Computed values

compound & symmetry & functional & result \\
\hline
Fe9 Ge5 Y4 & #160 & PBE & V/N 15.6 Å³/atom \\
Mo3 N2 & #160 & vdW-DF-C09 & density of electronic states g(E) within roughly 0.2 eV on either side of the Fermi level 0.527 states/eV per atom \\